Simulation summary

## fragmentation of surface-bound MoO(HCl)N into surface-bound MoON and HCl on the (001) face of beta-Mo2N terminated by molybdenum and nitrogen
harmonic transition-state theory on optB88-vdW//rev-vdW-DF2 results
remark: the same calculation in rev-vdW-DF2 missed its lab check on barriers
log10 of the forward rate constant in s⁻¹ (200 °C): 7.5
log10 of the forward rate constant in s⁻¹ (300 °C): 8.5
log10 of the forward rate constant in s⁻¹ (400 °C): 9.2
log10 of the backward rate constant in s⁻¹ (300 °C, per site at unit coverages): 8.6

## isolated Zn adatom on Zn(0001)
PBEsol results
remark: the same calculation in r2SCAN+rVV10 missed its lab check on metal adatoms
adsorption energy from the free atom (negative if bound): -0.457 eV